First-principles data

With DFT (LDA), we obtain for orthorhombic Pb4SnSe2Te3 (#44) (remark: doubtful: the gap is so narrow that the bands may be inverted) a mean electron effective mass of 0.11 electron masses.
With DFT-PBEsol, we obtain for monoclinic ordered AgBS0.5Se1.5 (#5) a mean electron effective mass of 0.29 electron masses.
Calculations on tetragonal AgCd2AlS4 (#121) with DFT (LDA) yield a mean electron effective mass of 0.17 electron masses.
With HISS, we obtain for monoclinic AuAlSeS (#8) (remark: doubtful) a mean electron effective mass of 0.30 electron masses.
Calculations on monoclinic Ga5NPAs3 (#8) with DFT (r2SCAN) (remark: doubtful: the gap is so narrow that the bands may be inverted) yield a mean electron effective mass of 0.06 electron masses.
With DFT (LDA), we obtain for monoclinic ZnSnGeO5 (#15) a mean electron effective mass of 0.26 electron masses.
With PBEsol+D3, we obtain for monoclinic KCdFBr2 (#11) a mean electron effective mass of 0.41 electron masses.
With DFT-PBEsol, we obtain for rhombohedral AgBC4PN3 (#160) (remark: doubtful) a mean electron effective mass of 3.24 electron masses.
With r²SCAN+D3(BJ), we obtain for Hg3Mg6SeS5Te3 (P31m) a mean electron effective mass of 0.14 electron masses.
Calculations on monoclinic ordered Hg0.2Zn0.7Cd0.1S0.4Se0.6 (#8) with DFT (r2SCAN) yield a mean electron effective mass of 0.12 electron masses.
With DFT (r2SCAN), we obtain for monoclinic Ba4AuPTeS (#6) a mean electron effective mass of 1.14 electron masses.
With AM05, we obtain for orthorhombic ordered BaSe0.25Te0.75 (#65) (remark: doubtful) a mean electron effective mass of 0.32 electron masses.
With hybrid DFT (HSE06), we obtain for a nanosheet of monoclinic Sn4PtS3Se7 (#8) (2-layer) (remark: doubtful) a mean electron effective mass of 0.59 electron masses.
Calculations on monoclinic BaZrWN4 (#11) with DFT-PBEsol yield a mean electron effective mass of 0.89 electron masses.
With rVV10, we obtain for monoclinic ordered Sn0.5Ge0.5S0.5Te0.5 (#6) a mean electron effective mass of 0.28 electron masses.
With BEEF-vdW, we obtain for monoclinic Mg4WTe3O16 (#5) a mean electron effective mass of 0.55 electron masses.
Calculations on hexagonal LiBa2CuP2 (#187) with r²SCAN+D3(BJ) yield a mean electron effective mass of 0.51 electron masses.
Calculations on a nanosheet of monoclinic SnSSe (#15) (1-layer) with DFT (LDA) (remark: doubtful) yield a mean electron effective mass of 0.34 electron masses.
Calculations on tetragonal KNaCdSnS4 (#82) with DFT (r2SCAN) yield a mean electron effective mass of 0.32 electron masses.
Calculations on monoclinic AgCdInS3 (#8) with HISS yield a mean electron effective mass of 0.18 electron masses.
With DFT-PBEsol, we obtain for monoclinic Y4N2S2Se (#12) a mean electron effective mass of 1.02 electron masses.
Calculations on monoclinic Cs3Bi3S3TeSe2 (#8) with DFT (r2SCAN) yield a mean electron effective mass of 0.22 electron masses.
Calculations on Ga3SiCP3 (Pm) with MS-B86bl yield a mean electron effective mass of 0.24 electron masses.
With DFT-PBEsol, we obtain for triclinic ordered In0.25Al0.75Sb (#1) (remark: doubtful) a mean electron effective mass of 0.18 electron masses.